## VCr3 (P4/mmm)
DFT (r2SCAN) results
remark: may be wrong, to judge by measurements
magnetic Curie temperature: 2580 K
mean-field ordering temperature: 3630 K
Curie–Weiss temperature: -6220 K
total magnon bandwidth W_mag: 858 meV
stiffness constant D in the magnon dispersion E = Dq²: 11600 meV Å²
A_exch: 48 pJ/m

## BaScCo4P4 (P4/mmm)
DFT (r2SCAN) results
magnetic Curie temperature: 196 K
total magnon bandwidth W_mag: 347 meV

## EuZnGeS4 (Fddd)
r2SCAN+U results
magnetic Curie temperature: 3.0 K
Curie–Weiss temperature: -3.5 K

## La5AgSn3 (P63/mcm)
DFT (r2SCAN) results
magnetic Curie temperature: 244 K
mean-field ordering temperature: 479 K
Curie–Weiss temperature: 479 K
total magnon bandwidth W_mag: 530 meV

## Sc₆ZnBi₂ (P-62m)
DFT (r2SCAN) results
magnetic Curie temperature: 580 K
stiffness constant D in the magnon dispersion E = Dq²: 475 meV Å²
A_exch: 5.4 pJ/m

## EuSn₃I₈ (R-3m)
r2SCAN+U results
magnetic Curie temperature: 4.2 K
mean-field ordering temperature: 9.0 K
Curie–Weiss temperature: 9.0 K
total magnon bandwidth W_mag: 1.0 meV

## Sr₃CaFe₄O₁₂ (P4/mmm)
DFT (r2SCAN) results
magnetic Curie temperature: 485 K
mean-field ordering temperature: 882 K
Curie–Weiss temperature: 882 K
total magnon bandwidth W_mag: 271 meV

## ScTiAl₄ (F-43m)
DFT (r2SCAN) results
magnetic Curie temperature: 283 K

## CrSbSe (P2₁3)
DFT (r2SCAN) results
magnetic Curie temperature: 231 K
mean-field ordering temperature: 306 K
Curie–Weiss temperature: 306 K
total magnon bandwidth W_mag: 75 meV
stiffness constant D in the magnon dispersion E = Dq²: 151 meV Å²
A_exch: 2.8 pJ/m

## Rb₃NaMn₂Br₉ (P-3m1)
DFT (r2SCAN) results
magnetic Curie temperature: 239 K
stiffness constant D in the magnon dispersion E = Dq²: 146 meV Å²
A_exch: 1.1 pJ/m

## Y₁₂Ni₆Pb (Im-3)
DFT (r2SCAN) results
magnetic Curie temperature: 10 K
mean-field ordering temperature: 14 K
Curie–Weiss temperature: 14 K
total magnon bandwidth W_mag: 36 meV

## Hf₂Fe₂Al (Cmmm)
DFT (r2SCAN) results
magnetic Curie temperature: 796 K
mean-field ordering temperature: 1330 K
Curie–Weiss temperature: 1330 K
total magnon bandwidth W_mag: 828 meV
stiffness constant D in the magnon dispersion E = Dq²: 446 meV Å²
A_exch: 7.0 pJ/m

## V₅W₄Mn (P4/mmm)
DFT (r2SCAN) results
magnetic Curie temperature: 1280 K

## ScZrF₆ (Fm-3m)
DFT (r2SCAN) results
magnetic Curie temperature: 223 K
mean-field ordering temperature: 291 K
Curie–Weiss temperature: 291 K
stiffness constant D in the magnon dispersion E = Dq²: 653 meV Å²
A_exch: 1.9 pJ/m

## Rb₃AgCd₂F₉ (P-3m1)
DFT (r2SCAN) results
magnetic Curie temperature: 116 K

## BiNb₄Se₈ (Imm2)
DFT (r2SCAN) results
magnetic Curie temperature: 9.0 K
mean-field ordering temperature: 15 K
Curie–Weiss temperature: 15 K
total magnon bandwidth W_mag: 44 meV